Computed values

r2SCAN-D4/SMD//B3LYP-D4 gives the aqueous oxidation of the Si-Si bond of SiH(OSiH3)2-SiH3 (a cluster model of silicon's native oxide) by H2SO5 (3 further explicit waters, etchant at 1 mol/L, its parts already together, an alternative to the lowest path found, multistep oxidation) (remark: this method missed its lab check) a Gibbs energy barrier at 25 °C (largest rise from the reactants or any minimum reached first) of 80.9 kJ/mol. ωB97M-V/C-PCM//B3LYP-D4 gives the aqueous cleavage of the Sn-O bond of Sn(OH)F2-OSn(OH)3 (a cluster model of SnO2) by water (3 further explicit waters, in pure water, hydrolysis) (remark: this method missed its lab check; the metal has fewer neighbors than in many solids, so may react far more easily than its film; the metal may hold too few waters; ωB97M-V's barriers on metals are below measured ones; forms with a further bridge, which can be much lower, were left out) a Gibbs energy barrier at 25 °C (largest rise from the reactants or any minimum reached first) of 53.7 kJ/mol and a log10 of the Eyring rate per bond in s⁻¹ (25 °C, in pure water) of 3.4. ωB97M-V/C-PCM//B3LYP-D4 gives the breaking of the Si-O bond of Si(NH2)(OH)2-OSiH3 by HF together with HCl in water (silicon oxynitride cluster model) (associative reaction path, 1 M etchant as a preformed complex, 3 added explicit waters) (remark: this method missed its lab check; probably overstates the barrier, as another protonated group would leave first) a Gibbs energy barrier at 25 °C (largest rise from the reactants or any minimum reached first) of 31.1 kJ/mol and a log10 of the Eyring rate per bond in s⁻¹ (25 °C, 1 mol/L of preassociated etchant) of 7.3. r2SCAN-D4/SMD//B3LYP-D4 gives the aqueous cleavage of the Zr-O bond of Zr(OH)3-OZr(OH)3 (a cluster model of ZrO2) by F⁻ (no further explicit waters, etchant at 1 mol/L, an alternative to the lowest path found, a path on which the metal first binds the new group) (remark: this method missed its lab check; the metal has fewer neighbors than in many solids, so may react far more easily than its film; the metal may hold too few waters; with so few waters the barrier may be far off; ωB97M-V's barriers on metals are below measured ones; forms with a further bridge, which can be much lower, were left out) a Gibbs energy barrier at 25 °C (largest rise from the reactants or any minimum reached first) of 85.4 kJ/mol. ωB97M-V/SMD//B3LYP-D4 predicts that Si–N bond cleavage in the silicon nitride cluster model SiF3-N(SiH3)2 by HF with H3PO4 in aqueous solution (associative reaction path, 1 M etchant as a preformed complex, 3 added explicit waters) (remark: this method missed its lab check; another of the molecules may react from a side branch more easily; ωB97M-V's Si-N barriers are far below those from measured etch rates) has a Gibbs energy barrier at 25 °C (largest rise from the reactants or any minimum reached first) of 31.6 kJ/mol and a log10 of the Eyring rate per bond in s⁻¹ (25 °C, 1 mol/L of preassociated etchant) of 7.2. PBE0-D3(BJ)/SMD//B3LYP-D4 gives aqueous-phase scission of the indium–oxygen bond in InCl2(H2O)-OIn(OH)2(H2O) (a molecular model for In2O3) by H2O2 (whose oxygen–oxygen bond stays intact) (alternative path (not the lowest found) with the incoming ligand adding to the metal first, 3 extra explicit waters, 1 M etchant) (remark: this method missed its lab check; the metal has fewer neighbors than in many solids, so may react far more easily than its film; the metal may hold too few waters; ωB97M-V's barriers on metals are below measured ones; forms with a further bridge, which can be much lower, were left out) a Gibbs energy barrier at 25 °C (largest rise from the reactants or any minimum reached first) of 35.6 kJ/mol. LC-ωPBE-D3(BJ)/SMD//B3LYP-D4 predicts that Si-H bond oxidation by H2O2 together with NH3 in water, with the Si(SiH3)F2-H cluster representing silicon (stepwise oxidation mechanism, with 3 additional explicit waters, etchant as a preformed complex at 1 M) (remark: this method missed its lab check) has a Gibbs energy barrier at 25 °C (largest rise from the reactants or any minimum reached first, even off the path) of 99.2 kJ/mol and a log10 of the Eyring rate per bond in s⁻¹ (25 °C, 1 mol/L of preassociated etchant) of -4.6. ωB97M-V/SMD//B3LYP-D4 gives Si–N bond scission by NH4⁺/HF2⁻ in water for the Si(NHSiH3)(OH)2-NHSiH3 cluster model of silicon nitride (extra explicit H2O: 3, etchant: 1 mol/L, preassociated, mechanism: associative, path: alternative to lowest found) (remark: this method missed its lab check; ωB97M-V's Si-N barriers are far below those from measured etch rates) a Gibbs energy barrier at 25 °C (largest rise from the reactants or any minimum reached first) of 49.0 kJ/mol. r2SCAN-D4/SMD//B3LYP-D4 predicts that the aqueous cleavage of the Si-N bond of SiF3-N(CH3)2 (a cluster model of SiCN) by water (helped by H3PO4) (3 further explicit waters, etchant at 1 mol/L, associative path) (remark: this method missed its lab check; rough, as its top isn't a saddle; ωB97M-V's Si-N barriers are far below those from measured etch rates) has a Gibbs energy barrier at 25 °C (largest rise from the reactants or any minimum reached first) of 59.2 kJ/mol and a log10 of the Eyring rate per bond in s⁻¹ (25 °C, 1 mol/L of etchant) of 2.4. LC-ωPBE-D3(BJ)/SMD//B3LYP-D4 gives HO2⁻-induced Hf–O scission in Hf(OH)3-OHf(OH)3 (a cluster mimicking HfO2) in aqueous medium via a pathway that preserves the reagent's O–O bond (3 added explicit waters, c(etchant) = 1 mol/L, via initial addition of the new group to the metal) (remark: this method missed its lab check; the metal has fewer neighbors than in many solids, so may react far more easily than its film; the metal may hold too few waters; ωB97M-V's barriers on metals are below measured ones; forms with a further bridge, which can be much lower, were left out) a Gibbs energy barrier at 25 °C (largest rise from the reactants or any minimum reached first) of 44.7 kJ/mol and a log10 of the Eyring rate per bond in s⁻¹ (25 °C, 1 mol/L of etchant) of 5.0. DLPNO-CCSD(T)/CBS//B3LYP-D4 plus ωB97M-V/SMD solvation gives the wet-etch reaction in which aqueous F⁻ breaks the Si-Si bond of silicon modeled as a SiH2(SiH3)-SiH3 cluster (4 extra explicit H2O, [etchant] = 1 M, associative pathway) (remark: this method missed its lab check) a Gibbs energy barrier at 25 °C (largest rise from the reactants or any minimum reached first) of 120.3 kJ/mol and a log10 of the Eyring rate per bond in s⁻¹ (25 °C, 1 mol/L of etchant) of -8.3. DLPNO-CCSD(T)/CBS//B3LYP-D4 plus ωB97M-V/SMD solvation gives Si–N bond cleavage in the silicon nitride cluster model Si(NH2)F2-NHSiH3 by HF with HCl in aqueous solution (associative reaction path, 1 M etchant as a preformed complex, 3 added explicit waters) (remark: this method missed its lab check; probably overstates the barrier, as another protonated group would leave first; ωB97M-V's Si-N barriers are far below those from measured etch rates) a Gibbs energy barrier at 25 °C (largest rise from the reactants or any minimum reached first) of 62.4 kJ/mol and a log10 of the Eyring rate per bond in s⁻¹ (25 °C, 1 mol/L of preassociated etchant) of 1.9. PBE0-D3(BJ)/SMD//B3LYP-D4 gives the aqueous oxidation of the Si-Sb bond of Si(OH)3-SbH2 (a cluster model of antimony-doped silicon) by peracetic acid (3 further explicit waters, etchant at 1 mol/L, an alternative to the lowest path found, multistep oxidation) (remark: this method missed its lab check) a Gibbs energy barrier at 25 °C (largest rise from the reactants or any minimum reached first) of 71.9 kJ/mol. ωB97M-V/SMD//B3LYP-D4 gives the aqueous cleavage of the Si-As bond of SiH2(OH)-AsH2 (a cluster model of arsenic-doped silicon) by water (helped by NH3) (with 3 extra explicit water molecules and 1 M etchant, via an associative route other than the lowest route identified) (remark: this method missed its lab check) a Gibbs energy barrier at 25 °C (largest rise from the reactants or any minimum reached first) of 53.8 kJ/mol. PBE0-D3(BJ)/SMD//B3LYP-D4 predicts that the scission of the Si–Si bond in the Si native oxide model cluster SiH(OSiH3)2-SiH3 by aqueous NH2O⁻ (3 extra explicit H2O, [etchant] = 1 M, associative pathway) (remark: this method missed its lab check) has a Gibbs energy barrier at 25 °C (largest rise from the reactants or any minimum reached first) of 33.9 kJ/mol and a log10 of the Eyring rate per bond in s⁻¹ (25 °C, 1 mol/L of etchant) of 6.9. ωB97M-V/C-PCM//B3LYP-D4 predicts that HF-mediated Si–N bond cleavage in the Si(OH)3-NH2 cluster model of SiN_x in water (associative path, 1 extra explicit water, 1 M etchant) (remark: this method missed its lab check; another of the molecules may react from a side branch more easily; ωB97M-V's Si-N barriers are far below those from measured etch rates) has a Gibbs energy barrier at 25 °C (largest rise from the reactants or any minimum reached first) of 33.7 kJ/mol and a log10 of the Eyring rate per bond in s⁻¹ (25 °C, 1 mol/L of etchant) of 6.9. r2SCAN-D4/SMD//B3LYP-D4 predicts that the aqueous cleavage of the Ge-O bond of Ge(GeH3)(OH)2-OGeH3 (a cluster model of germanium's native oxide) by H2O2 (keeping its O-O bond) (with 3 extra explicit water molecules and 1 M etchant, via an associative route other than the lowest route identified) (remark: this method missed its lab check) has a Gibbs energy barrier at 25 °C (largest rise from the reactants or any minimum reached first) of 62.8 kJ/mol. ωB97M-V/SMD//B3LYP-D4 gives the splitting of the germanium model compound GeH2(GeH3)-GeH3 at the Ge-Ge bond by the OH⁻ anion in water (6 extra explicit H2O, [etchant] = 1 M, direct route, no adduct) (remark: this method missed its lab check; ωB97M-V's barriers for Ge and SiGe are far above those from measured etch rates) a Gibbs energy barrier at 25 °C (largest rise from the reactants or any minimum reached first) of 108.7 kJ/mol, a log10 of the Eyring rate per bond in s⁻¹ (25 °C, 1 mol/L of etchant) of -6.3 and a log10 of the second-order Eyring rate constant per bond in L mol⁻¹ s⁻¹ (25 °C, dilute limit) of -6.3. LC-ωPBE-D3(BJ)/SMD//B3LYP-D4 predicts that In–As bond cleavage in In(OH)2(H2O)-AsH2 (a cluster model of InAs) by OH⁻ in aqueous solution (1 M etchant, +4 explicit H2O, hydrolytic cleavage) (remark: this method missed its lab check; the metal has fewer neighbors than in many solids, so may react far more easily than its film; the metal may hold too few waters; ωB97M-V's barriers on metals are below measured ones) has a Gibbs energy barrier at 25 °C (largest rise from the reactants or any minimum reached first) of 105.1 kJ/mol and a log10 of the Eyring rate per bond in s⁻¹ (25 °C, 1 mol/L of etchant) of -5.6. LC-ωPBE-D3(BJ)/SMD//B3LYP-D4 gives the aqueous oxidation of the Si-Si bond of Si(BH3⁻)(SiH3)(OH)-SiH3 (a cluster model of silicon with boron) by H2O2 (3 further explicit waters, etchant at 1 mol/L, a second alternative to the lowest path found, multistep oxidation) (remark: this method missed its lab check; rough, as a constrained structure stands in for a saddle) a Gibbs energy barrier at 25 °C (largest rise from the reactants or any minimum reached first) of 154.5 kJ/mol. r2SCAN-D4/SMD//B3LYP-D4 gives the SiF3-SiH2OH + HO2⁻ reaction in water (Si–Si bond oxidation, silicon cluster model) (with 3 extra water molecules treated explicitly, 1 mol L⁻¹ etchant, oxidation via a multistep mechanism) (remark: this method missed its lab check) a Gibbs energy barrier at 25 °C (largest rise from the reactants or any minimum reached first, even off the path) of 45.8 kJ/mol and a log10 of the Eyring rate per bond in s⁻¹ (25 °C, 1 mol/L of etchant) of 4.8. PBE0-D3(BJ)/SMD//B3LYP-D4 gives the aqueous wet-etch step cleaving the Ta-N bond of TaO(OH)2-NHTaO(OH)2 with HO2⁻ as an intact O-O-bonded species, TaO(OH)2-NHTaO(OH)2 representing the oxidised surface of Ta nitride (3 added explicit waters, c(etchant) = 1 mol/L, via initial addition of the new group to the metal) (remark: this method missed its lab check; the metal has fewer neighbors than in many solids, so may react far more easily than its film; the metal may hold too few waters; ωB97M-V's barriers on metals are below measured ones; forms with a further bridge, which can be much lower, were left out) a Gibbs energy barrier at 25 °C (largest rise from the reactants or any minimum reached first) of 64.8 kJ/mol and a log10 of the Eyring rate per bond in s⁻¹ (25 °C, 1 mol/L of etchant) of 1.4. ωB97M-V/C-PCM//B3LYP-D4 gives the aqueous cleavage of the Ta-O bond of TaO(OH)2-OTaO(OH)2 (a cluster model of Ta2O5) by HF2⁻ (6 further explicit waters, etchant at 1 mol/L, a path on which the metal first binds the new group) (remark: this method missed its lab check; rough, as its top isn't a saddle; the metal has fewer neighbors than in many solids, so may react far more easily than its film; the metal may hold too few waters; ωB97M-V's barriers on metals are below measured ones; forms with a further bridge, which can be much lower, were left out) a Gibbs energy barrier at 25 °C (largest rise from the reactants or any minimum reached first) of 90.4 kJ/mol and a log10 of the Eyring rate per bond in s⁻¹ (25 °C, 1 mol/L of etchant) of -3.0. ωB97M-V/SMD//B3LYP-D4 predicts that the reaction of H3PO4 with GeF3–OSiH3 (model compound for oxidized SiGe) that cleaves the Ge–O linkage in aqueous solution (with 3 extra explicit water molecules and 1 M etchant, via an associative route other than the lowest route identified) (remark: this method missed its lab check; rough, as a constrained structure stands in for a saddle) has a Gibbs energy barrier at 25 °C (largest rise from the reactants or any minimum reached first) of 53.6 kJ/mol. r2SCAN-D4/SMD//B3LYP-D4 gives the Si(OH)3-CH2F cluster (modelling a low-k film, as deposited or after a plasma) undergoing Si-C bond cleavage by F⁻ in water (3 extra explicit H2O, [etchant] = 1 M, associative pathway) (remark: this method missed its lab check) a Gibbs energy barrier at 25 °C (largest rise from the reactants or any minimum reached first) of 121.6 kJ/mol and a log10 of the Eyring rate per bond in s⁻¹ (25 °C, 1 mol/L of etchant) of -8.5. ωB97M-V/C-PCM//B3LYP-D4 gives the aqueous cleavage of the Si-H bond of Si(GeH3)3-H (a cluster model of SiGe) by OH⁻ with N(CH3)4⁺ (3 further explicit waters, etchant at 1 mol/L, its parts already together, associative path) (remark: this method missed its lab check) a Gibbs energy barrier at 25 °C (largest rise from the reactants or any minimum reached first) of 85.5 kJ/mol and a log10 of the Eyring rate per bond in s⁻¹ (25 °C, 1 mol/L of preassociated etchant) of -2.2. r2SCAN-D4/SMD//B3LYP-D4 gives the NH3-promoted aqueous-phase hydrolysis of the Si-N linkage in the Si(CH3)(OH)2-NHSiH3 cluster representing SiCN (with 3 extra explicit water molecules and 1 M etchant, via an associative route other than the lowest route identified) (remark: this method missed its lab check; ωB97M-V's Si-N barriers are far below those from measured etch rates) a Gibbs energy barrier at 25 °C (largest rise from the reactants or any minimum reached first) of 79.8 kJ/mol. ωB97M-V/C-PCM//B3LYP-D4 gives the oxidation of the Ga–As bond in the GaAs cluster model Ga(OH)2(H2O)-AsH2 by HO2⁻ in water (with 3 extra water molecules treated explicitly, 1 mol L⁻¹ etchant, oxidation via a multistep mechanism) (remark: this method missed its lab check; probably too high, as this functional overestimates saddles with a long O-O bond; the metal has fewer neighbors than in many solids, so may react far more easily than its film; the metal may hold too few waters; ωB97M-V's barriers on metals are below measured ones) a Gibbs energy barrier at 25 °C (largest rise from the reactants or any minimum reached first, even off the path) of 108.1 kJ/mol. ωB97M-V/C-PCM//B3LYP-D4 gives the aqueous cleavage of the Si-O bond of Si(OH)3-OAs(OH)2 (a cluster model of arsenic-doped oxide) by H3PO4 with H3O⁺ (3 further explicit waters, etchant at 1 mol/L, its parts already together, associative path) (remark: this method missed its lab check) a Gibbs energy barrier at 25 °C (largest rise from the reactants or any minimum reached first) of 69.3 kJ/mol and a log10 of the Eyring rate per bond in s⁻¹ (25 °C, 1 mol/L of preassociated etchant) of 0.7. ωB97M-V/SMD//B3LYP-D4 predicts that the aqueous cleavage of the Si-O bond of Si-OH at a corner of the cage Si4O6, whose other corners bear H (a cluster model of SiO2) by acid hydrolysis with H3O⁺ (3 extra explicit H2O, [etchant] = 1 M, associative pathway) (remark: this method missed its lab check; probably too high, as the hydronium must stay beside the bond) has a Gibbs energy barrier at 25 °C (largest rise from the reactants or any minimum reached first) of 74.4 kJ/mol, a log10 of the Eyring rate per bond in s⁻¹ (25 °C, 1 mol/L of etchant) of -0.2 and a log10 of the second-order Eyring rate constant per bond in L mol⁻¹ s⁻¹ (25 °C, dilute limit) of -0.2. LC-ωPBE-D3(BJ)/SMD//B3LYP-D4 gives the aqueous-phase water attack that cleaves the Si-C bond of a low-k carbon-doped oxide model (the SiF3-CH3 cluster) (associative path, 1 extra explicit water, pure water) (remark: this method missed its lab check) a Gibbs energy barrier at 25 °C (largest rise from the reactants or any minimum reached first) of 160.8 kJ/mol and a log10 of the Eyring rate per bond in s⁻¹ (25 °C, in pure water) of -15.4. DLPNO-CCSD(T)/CBS//B3LYP-D4 plus ωB97M-V/SMD solvation gives the aqueous cleavage of the Si-Ge bond of SiHF2-GeH3 (a cluster model of SiGe) by F⁻ (3 further explicit waters, etchant at 1 mol/L, associative path) (remark: this method missed its lab check; ωB97M-V's barriers for Ge and SiGe are far above those from measured etch rates) a Gibbs energy barrier at 25 °C (largest rise from the reactants or any minimum reached first) of 44.3 kJ/mol and a log10 of the Eyring rate per bond in s⁻¹ (25 °C, 1 mol/L of etchant) of 5.0.